First-principles data

Crystal; Space group; Case; Functional; Remark; Result
GaN(0001) with an overlayer of Al2O3; -; "O atom (bonded to 3 Al at 1.78 to 1.85 Å; 3.5 Å from the defect's centre; 1.4 Å into the amorphous Al2O3 from the interface at the N face (000-1) of GaN) at an N dangling bond (backed by three Ga) with O in place of the N (charge 0; 1.2 Å into the GaN from the interface at the N face (000-1) of GaN) in a stack"; r2SCAN ΔSCF on HSE06 geometries; "atoms' shifts narrowly missed their lab check; one small model of the interface; the glass has partly ordered"; core-level O 1s binding-energy shift (relative to the mean line inside the amorphous Al2O3 without the defect) 0.66 eV
a-ZrO2/a-Al2O3 stack; -; "O atom (bonded to 3 Al at 1.78 to 1.95 Å; 2.8 Å from the defect's centre; 2.8 Å into the amorphous Al2O3 from the interface) at an O vacancy (charge 0; 4.2 Å into the amorphous Al2O3 from the interface) in a stack"; HSE06 ΔSCF; "atoms' shifts narrowly missed their lab check; one small model of the interface"; core-level O 1s binding-energy shift (relative to the same atom without the defect) 0.04 eV
amorphous ZrO2 on amorphous SiO2; -; "O atom (bonded to 3 Zr at 2.00 to 2.39 Å; 1.6 Å from the defect's centre; 2.0 Å into the amorphous ZrO2 from the interface) at an O vacancy (charge +1; spin moment 1 μB; 2.8 Å into the amorphous ZrO2 from the interface) in a stack"; PBEsol ΔSCF on HSE06 geometries; "atoms' shifts narrowly missed their lab check; one small model of the interface; the mean of any spin-split line; includes a wider rearrangement of the stack; atoms move off their sites"; core-level O 1s binding-energy shift (relative to the mean line inside the amorphous ZrO2 without the defect) -0.16 eV
a-InZnO (In:Zn = 1:1); -; "O atom (neighbours In at 2.11 Å (which has 5 O), In at 2.12 Å (6 O), In at 2.15 Å (4 O); 2.46 Å from the defect) at interstitial H (charge -1; as H on metal; nearest metals In at 1.9 Å, In at 2.0 Å, In at 2.6 Å, In at 3.2 Å and In at 3.5 Å)"; HSE06 ΔSCF on r2SCAN geometries; "not checked against measurements; a learned potential made the glass; usually not the lowest form at this charge; without the cell's charged background, about 0.2 eV higher per unit of positive charge"; core-level O 1s binding-energy shift (relative to its element's mean in the defect-free film) -0.42 eV
amorphous In-Ga-Zn-O (In:Ga:Zn = 10:1:1); -; "hydroxyl's O at interstitial H (charge -1; with two electrons trapped on metals)"; r2SCAN ΔSCF; "a learned potential made the glass; without the cell's charged background, about 0.2 eV higher per unit of positive charge; most sites may ionize in a larger cell; some sites aren't minima in HSE06; most sites include a lasting rearrangement of the glass; most sites are probably less stable than at charge +1"; "core-level O 1s binding-energy shift (relative to its element's mean in the defect-free film, mean over 30 sites) 1.30 eV; core-level O 1s binding-energy shift (relative to its element's mean in the defect-free film, lowest of 30 sites) 0.45 eV; core-level O 1s binding-energy shift (relative to its element's mean in the defect-free film, highest of 30 sites) 2.20 eV; core-level O 1s binding-energy shift (relative to its element's mean in the defect-free film, mean over the 7 sites where it's bonded to 2 In) 1.02 eV; core-level O 1s binding-energy shift (relative to its element's mean in the defect-free film, mean over the 3 sites where it's bonded to 2 In and 1 Ga) 0.99 eV; core-level O 1s binding-energy shift (relative to its element's mean in the defect-free film, mean over the 8 sites where it's bonded to 2 In and 1 Zn) 1.37 eV"
amorphous In-Ga-Zn-O (In:Ga:Zn = 2:1:3); -; "O atom (neighbours Ga at 1.84 Å (which has 4 O), Zn at 2.13 Å (4 O), In at 2.24 Å (5 O), In at 2.57 Å (6 O); 2.79 Å from the defect) at an O vacancy holding one H (charge +1; as H on metal; the missing O was bonded to 1 Ga and 3 Zn; nearest metals Zn at 1.8 Å, Zn at 2.0 Å, Zn at 2.3 Å, Ga at 2.9 Å and Zn at 3.4 Å)"; HSE06 ΔSCF on r2SCAN geometries; "not checked against measurements; a learned potential made the glass; without the cell's charged background, about 0.2 eV higher per unit of positive charge"; core-level O 1s binding-energy shift (relative to its element's mean in the defect-free film) 0.24 eV
hydroxylated hexagonal La2O3(0001), with 10.0 OH per nm²; -; "surface O atom (bonded to H and 2 La, and to Al of the adsorbate; donating an H bond to O; 0.1 Å above the adsorbate-free surface's top heavy atom) beside the adsorbed product of the step O-H* + AlMe2(OiPr) → O-AlMe(OiPr)* + CH4, coverage 0.83 per nm²"; HSE06 ΔSCF on r2SCAN+rVV10 geometries; "its lab check passed, but had no case like this; one of several forms of this termination; the surface is metastable, as it has a lower form; the substrate's O line converged slowly; the product may have lower forms; a little less sure, as it converged slowly"; core-level O 1s binding-energy shift (relative to the substrate's own line) 3.13 eV
silanol-terminated SiO2 (α-cristobalite, (101) face) with 4.9 single ≡Si–OH sites per nm²; -; "O atom (in C12H29O4Zr; bonded to C and Zr; one of 3 alike) of reacted Zr(OiPr)4 (turned into C12H29O4Zr (with H from the slab, on O)), at a coverage of 0.61/nm²"; r2SCAN ΔSCF on r2SCAN+rVV10 geometries; "not checked against measurements; other products may be lower"; "core-level O 1s binding-energy shift (relative to O bonded to C and Zr in gaseous Zr(OiPr)4) -0.49 eV; initial-state part of the O 1s shift (relative to O bonded to C and Zr in gaseous Zr(OiPr)4) 0.14 eV; final-state (screening) part of the O 1s shift (relative to O bonded to C and Zr in gaseous Zr(OiPr)4) -0.63 eV"
MgO; Fm-3m; Tc on Mg's site, charge -1, atom: O with 5 Mg at 1.98 to 2.08 Å and 1 Tc at 2.25 Å, 2.2 Å from the defect; HSE06 ΔSCF on r2SCAN geometries; such values missed their lab check; core-level O 1s binding-energy shift (relative to the perfect crystal) -0.59 eV
a-InZnO (In:Zn = 5:1); -; "O atom (of a hydroxyl; neighbours In at 2.22 Å (which has 6 O), In at 2.29 Å (5 O), In at 2.40 Å (6 O); H at 0.972 Å; 0.97 Å from the defect) at interstitial H (charge -1; as a hydroxyl; nearest metals Zn at 2.6 Å, In at 2.6 Å, In at 2.7 Å, In at 2.8 Å and In at 2.8 Å)"; LAK ΔSCF on r2SCAN geometries; "a learned potential made the glass; it may ionize in a larger cell; metals trap two of the electrons, and in HSE06 such forms are almost never as stable as charge +1; includes a lasting rearrangement of the glass; without the cell's charged background, about 0.2 eV higher per unit of positive charge"; core-level O 1s binding-energy shift (relative to its element's mean in the defect-free film) 1.40 eV
non-crystalline HfO2 on top of a single WS2 monolayer; -; "O atom (bonded to 3 Hf at 1.99 to 2.08 Å; 4.4 Å from the defect's centre; 4.1 Å into the amorphous HfO2 from the other interface) at an O vacancy (charge 0; 6.2 Å into the amorphous HfO2 from the interface) in a stack"; r2SCAN ΔSCF on HSE06+D3(BJ) geometries; "atoms' shifts narrowly missed their lab check; one small model of the interface"; core-level O 1s binding-energy shift (relative to the same atom without the defect) -0.04 eV
a-InGaO (In:Ga = 1:1); -; O atom (of those within 4 Å) whose 1s level changes most at an O vacancy holding one H (charge +1); LAK ΔSCF on r2SCAN geometries; "not checked against measurements; a learned potential made the glass; without the cell's charged background, about 0.2 eV higher per unit of positive charge; some sites aren't minima in HSE06; some sites include a lasting rearrangement of the glass"; "core-level O 1s binding-energy shift (relative to its element's mean in the defect-free film, mean over 24 sites) 0.23 eV; core-level O 1s binding-energy shift (relative to its element's mean in the defect-free film, lowest of 24 sites) -0.62 eV; core-level O 1s binding-energy shift (relative to its element's mean in the defect-free film, highest of 24 sites) 1.34 eV; core-level O 1s binding-energy shift (relative to its element's mean in the defect-free film, mean over the 4 sites where it's bonded to 3 Ga) 0.57 eV; core-level O 1s binding-energy shift (relative to its element's mean in the defect-free film, mean over the 5 sites where it's bonded to 2 In and 1 Ga) 0.17 eV; core-level O 1s binding-energy shift (relative to its element's mean in the defect-free film, mean over the 4 sites where it's bonded to 2 In and 2 Ga) 0.23 eV"